Calculated properties

Cs2SrH4 (I4/mmm, tetragonal) / DD-RSH-CAM with spin-orbit coupling / theoretical DD-RSH-CAM minimum direct gap minus fundamental gap 0.00 eV
NaBeP (P4/nmm, tetragonal) / r2SCAN+rVV10 / theoretical bandgap energy 1.94 eV
ThH2Br2 (Cmcm, orthorhombic) / optB86b-vdW / V/N 22.5 Å³ per atom
LiYCu2As2 (P-3m1, trigonal) / hybrid DFT (HSE06) / theoretical bandgap energy 0.00 eV
Ba2Al2WO8 (P4bm, tetragonal) / DFT (r2SCAN) / magnetization M 0.00 Bohr magnetons per atom
rubidium hexafluoroantimonate (R-3, rhombohedral) / DFT (r2SCAN) / electronic dielectric constant 2.01 / lowest zone-center optical phonon frequency 77 cm^-1 / maximum zone-center phonon frequency with LO-TO splitting 680 cm^-1 / lowest polar phonon frequency 77 cm^-1 / static birefringence Δn(0) 0.040
cesium alanate (I4_1/amd, tetragonal) / DFT (r2SCAN) / magnetization M 0.00 Bohr magnetons per atom
B2 MgAg / PBEsol with the coupling to phonons / γ 1.63 mJ/(mol K²)
Tl2Pb2Te3 (R-3m, rhombohedral) / hybrid DFT (HSE06) / theoretical Eg (direct) 0.97 eV
half-Heusler LiMgSb (F-43m) / r2SCAN with spin-orbit coupling / conduction-band-edge spin splitting calculated with r²SCAN 0.000 meV / r2SCAN spin splitting at the valence band maximum 0.000 meV / spin-orbit split-off energy ΔSO (r2SCAN) 0.638 eV / linear spin-splitting coefficient at the conduction band minimum (r2SCAN) 0.00 eV Å / r2SCAN VBM valley splitting 0.000 meV
GaSbO3 (R3m) / DFT (r2SCAN) / magnetization M 0.00 Bohr magnetons per atom
TlAgCdSe2 (P2/m, monoclinic) / r2SCAN+rVV10 (remark: without LO-TO splitting) / highest optical phonon frequency at Γ 171 cm^-1
NaDyPb2 (P4/mmm, tetragonal) / PBEsol, quasi-harmonic to first order / mean linear thermal expansivity at 300 K calculated with the PBEsol functional 23.7 ppm/°C / average Grüneisen parameter at 300 K (PBEsol) 1.67
Ti3Be4B4 (I4/mmm, tetragonal) / DFT (PBEsol) / theoretical bandgap energy 0.00 eV
SnSe (R-3m) / vdW-DF-cx / theoretical bandgap energy 0.00 eV [measured: SnSe (orthorhombic, Pnma): band gap 0.9 eV]
LaY (R-3m) / isotropic Eliashberg theory in PBEsol / superconducting critical temperature Tc from the isotropic Eliashberg equations 3.0 K [measured: LaY (phase not stated): superconducting temperature 1.7 K]
Na3TlF6 (R3, rhombohedral) / DFT (r2SCAN) / theoretical bandgap energy 4.17 eV
scheelite SrWO4 (I41/a) / DD-r2SCANH with spin-orbit coupling / Eg^dir − Eg (DD-r2SCANH) 0.00 eV
BiAuTe (Pca2_1, orthorhombic) / DFT (r2SCAN) / formation energy from the elements -0.10 eV atom⁻¹
Sc2TcIn (P4/mmm) / phonons alone in PBEsol, at 300 K / electron mean free path at 300 K 5.0 nm
Sn2Re6Se11 (R-3c, rhombohedral) / DFT (r2SCAN) / V/N 22.8 Å³ per atom
Ca2NbN3 (P-1, triclinic) / DFT (r2SCAN) / formation energy from the elements -1.38 eV atom⁻¹
Ba3Ti3O6(BO3)2 (Pmn2_1, orthorhombic), spin-paired calculation / DFT (r2SCAN) / theoretical bandgap energy 3.13 eV
LiThSb (P4/nmm, tetragonal) / DFT (PBEsol) / room-temperature resistivity 52.1 μΩ-cm